r2SCAN on HSE06 geometries run on ferroelectric orthorhombic hafnia, O-site C adjacent to Hf-site Ti (C_O–Ti_Hf), charge +1, spin 1/2, on the O site with 3 Hf at a mean 2.10 Å, about C1 symmetry, nucleus: Hf with 7 O at 2.04 to 2.42 Å, 3.23 Å from the atom with the most spin (remark: this charge is never the stable one; the electron may be partly the host's own) finished: net spin on the atom (in its Voronoi cell) = 0.007 electrons